Calculated properties

[linear response in r2SCAN] MoB2 [R-3m], spin-orbit: if heavy: electron-phonon interaction constant λ = 0.67
[linear response in r2SCAN] Nb2H3 [Fdd2], spin-orbit: if heavy: electron-phonon interaction constant λ = 1.07
[linear response in r2SCAN] Zr2BSe [R-3m], spin-orbit: if heavy: electron-phonon interaction constant λ = 0.36
[linear response in r2SCAN] ScMgTiB6 [P6/mmm]: electron-phonon interaction constant λ = 0.36
[linear response in r2SCAN] Rh2PdIn3Ge4 [I4/mmm]: electron-phonon interaction constant λ = 0.32
[linear response in PBEsol] Hg4ThRa3 [P4/mmm]: electron-phonon interaction constant λ = 0.48
[linear response in r2SCAN] TiV2C3 [Immm], spin-orbit: if heavy: electron-phonon interaction constant λ = 0.71
[linear response in r2SCAN] YMg4Nb3 [P4/mmm], spin-orbit: if heavy: electron-phonon interaction constant λ = 0.55